PbVO3Cl(001) surface (space group Pnma, orthorhombic), 3.6 Å thick film by PBEsol -> surface energy 0.2 J/m2
SrPtAl2Si(100) surface (space group I4mm, tetragonal), 8.4 Å thick film by PET-OMAD-S (machine-learned potential) -> surface energy 1.1 J/m2
CsTl2NbTe4(001) surface (space group I-42m, tetragonal), 13.5 Å thick film by r2SCAN -> surface energy 0.1 J/m2
GdCr2Si2(100) surface (space group I4/mmm, tetragonal), 7.6 Å thick film by rev-vdW-DF2+U (remark: doubtful: it includes the strain energy of another functional's geometry) -> surface energy 2.1 J/m2
K5H4F (space group Immm), (100) surface, 3.9 Å film by r2SCAN -> surface energy 0.3 J/m2
WPt2(010) surface (space group Immm, orthorhombic), 3.9 Å thick film by PBEsol -> surface energy 3.0 J/m2
BaLaNO(11-20) surface (space group R3m, rhombohedral), 9.4 Å thick film by PBEsol -> surface energy 1.0 J/m2
purple plague (AuAl2) (space group Fm-3m), (311) surface, 5.4 Å film by vdW-DF2 (remark: doubtful: it includes the strain energy of another functional's geometry) -> surface energy 0.9 J/m2
Co5GeSi4(110) surface (space group P4/m, tetragonal), 13.6 Å thick film by r²SCAN+rVV10 -> surface energy 1.2 J/m2
Ba3Al2GeSi(010) surface (space group Imm2, orthorhombic), 12.5 Å thick film by HSE06 (remark: doubtful: it includes the strain energy of another functional's geometry) -> surface energy 0.8 J/m2
TlFeBr4(001) surface (space group Pnna, orthorhombic), 15.2 Å thick film by SevenNet-0 (machine-learned potential) (remark: not the ground state) -> surface energy 0.0 J/m2
In5Sn2Bi4(001) surface (space group P2/m, monoclinic), 11.0 Å thick film by PBEsol -> surface energy 0.4 J/m2
Y3RuAu2(101) surface (space group P4/mmm, tetragonal), 9.9 Å thick film by PBEsol -> surface energy 1.5 J/m2
RuSbP(010) surface (space group Pmn21, orthorhombic), 11.1 Å thick film by SevenNet-0 (machine-learned potential) -> surface energy 0.9 J/m2
TiAlV2C4(010) surface (space group C2/m, monoclinic), 5.9 Å thick film by LDA (remark: doubtful: it includes the strain energy of another functional's geometry) -> surface energy 3.5 J/m2
Ca3Pd4Sn2(010) surface (space group C2/m, monoclinic), 9.0 Å thick film by SevenNet-l3i5 (machine-learned potential) -> surface energy 0.7 J/m2
NbW3Mo6 (space group P21/m), (010) surface, 4.4 Å film by PBEsol -> surface energy 3.1 J/m2
Pd6Au5In (space group Immm), (001) surface, 12.5 Å film by PET-OMat-S (machine-learned potential) -> surface energy 1.1 J/m2
Ge4S2SeTe(11-20) surface (space group R3m, rhombohedral), 3.9 Å thick film by r2SCAN -> surface energy 0.2 J/m2
GeHfO3(11-20) surface (space group R3m, rhombohedral), 11.5 Å thick film by HSE06 -> surface energy 0.7 J/m2
Ti6In2O(111) surface (space group Fm-3m, cubic), 14.3 Å thick film by HISS (remark: doubtful: it includes the strain energy of another functional's geometry) -> surface energy 2.2 J/m2
Ca2MgWO6 (space group P21/c), (010) surface, 11.1 Å film by r²SCAN+D3(BJ)-ATM -> surface energy 1.7 J/m2
CrFeSi(110) surface (space group F-43m, cubic), 9.4 Å thick film by HSE06 (remark: doubtful: it includes the strain energy of another functional's geometry) -> surface energy 3.1 J/m2
LaNiCuAl2(100) surface (space group P4/nmm, tetragonal), 6.3 Å thick film by rMS-RPBEl (remark: doubtful: it includes the strain energy of another functional's geometry) -> surface energy 1.3 J/m2
IrCo2Ni (space group P-6m2), (11-20) surface, 7.8 Å film by PBEsol -> surface energy 2.9 J/m2
HfTiAg2(110) surface (space group P4mm, tetragonal), 4.7 Å thick film by HSE06 (remark: doubtful: it includes the strain energy of another functional's geometry) -> surface energy 1.6 J/m2
HfNb2Si2 (space group P4/mbm), (100) surface, 6.8 Å film by MS0 (remark: doubtful: it includes the strain energy of another functional's geometry) -> surface energy 2.7 J/m2
HfTiNiSi3(010) surface (space group Amm2, orthorhombic), 5.6 Å thick film by MACE-MPA-0 (machine-learned potential) -> surface energy 1.9 J/m2
tetratantalum hafnium pentacarbide(001) surface (space group I4/m, tetragonal), 8.9 Å thick film by HSE06 (remark: doubtful: it includes the strain energy of another functional's geometry) -> surface energy 1.7 J/m2
RhPd5(101) surface (space group P4/mmm, tetragonal), 10.6 Å thick film by r²SCAN+SOC (remark: doubtful: it includes the strain energy of another functional's geometry) -> surface energy 1.9 J/m2
double perovskite Ca2ScSbO6(010) surface, 5.6 Å thick film by LDA (remark: doubtful: it includes the strain energy of another functional's geometry) -> surface energy 1.6 J/m2
Pb4S2SeTe(100) surface (space group C2/m, monoclinic), 21.1 Å thick film by PET-OMat-S (machine-learned potential) -> surface energy 0.4 J/m2